Computed values

hexagonal EuIr3B2 [P6/mmm]
functional: GGA-PBEsol
transverse sound velocity vt of the polycrystalline aggregate: 2.965 km s⁻¹
Debye temperature ΘD from the average sound velocity: 414.5 K

monoclinic HgZn3Te3S [Cm]
functional: Stillinger-Weber (force field)
transverse sound velocity vt of the polycrystalline aggregate: 1.911 km s⁻¹
Debye temperature ΘD from the average sound velocity: 212.2 K

orthorhombic Nb3CoIr2Al6 [Cmmm]
functional: GGA-PBEsol
transverse sound velocity vt of the polycrystalline aggregate: 3.332 km s⁻¹
Debye temperature ΘD from the average sound velocity: 452.9 K

orthorhombic ZnCd2Te3 [Cmc21]
functional: bond-order (force field)
transverse sound velocity vt of the polycrystalline aggregate: 1.812 km s⁻¹
Debye temperature ΘD from the average sound velocity: 190.6 K

CsBaBr3 [Pnma]
functional: HISS
transverse sound velocity vt of the polycrystalline aggregate: 1.235 km s⁻¹
Debye temperature ΘD from the average sound velocity: 118.5 K

K2LuAlO4 [P2/m]
functional: GGA-PBEsol
transverse sound velocity vt of the polycrystalline aggregate: 3.410 km s⁻¹
Debye temperature ΘD from the average sound velocity: 477.7 K

orthorhombic Sr4SeS3 [Cmmm]
functional: LDA+SOC
transverse sound velocity vt of the polycrystalline aggregate: 2.934 km s⁻¹
Debye temperature ΘD from the average sound velocity: 325.0 K

monoclinic FrAgCu2TeSe [Cm], superlattice with a 1 + 1 repeat
functional: GGA-PBEsol
transverse sound velocity vt of the polycrystalline aggregate: 1.185 km s⁻¹
Debye temperature ΘD from the average sound velocity: 122.8 K

cubic Ca3SnTe4 [Pm-3m]
functional: SG4
transverse sound velocity vt of the polycrystalline aggregate: 2.183 km s⁻¹
Debye temperature ΘD from the average sound velocity: 229.3 K

tetragonal CaPbMo2O8 [I-4]
functional: PET-MAD-S 1.6 (machine-learned potential)
transverse sound velocity vt of the polycrystalline aggregate: 2.387 km s⁻¹
Debye temperature ΘD from the average sound velocity: 330.4 K

orthorhombic CaZr2SO8 [Cmmm]
functional: HISS
transverse sound velocity vt of the polycrystalline aggregate: 4.735 km s⁻¹
Debye temperature ΘD from the average sound velocity: 703.4 K

orthorhombic Cd3ZnSe2Te2 [Amm2]
functional: GGA-PBEsol
transverse sound velocity vt of the polycrystalline aggregate: 1.692 km s⁻¹
Debye temperature ΘD from the average sound velocity: 183.2 K